Computed values

| compound | space group | case | theory | remark | lattice thermal conductivity in its best direction at 600 K by the Boltzmann equation in HSE06 [W/(m K)] | mean lattice thermal conductivity with one isotope of each element at 600 K by the Boltzmann equation in HSE06 [W/(m K)] | lattice thermal conductivity along a at 600 K by the Boltzmann equation in HSE06 [W/(m K)] | lattice thermal conductivity along b at 600 K by the Boltzmann equation in HSE06 [W/(m K)] | lattice thermal conductivity along c at 600 K by the Boltzmann equation in HSE06 [W/(m K)] |
|---|---|---|---|---|---|---|---|---|---|
| YCrO3 | Pnma | temperature: 600 | HSE06 | without scattering by spins | 4.65 | 4.60 | 4.61 | 4.52 | 4.65 |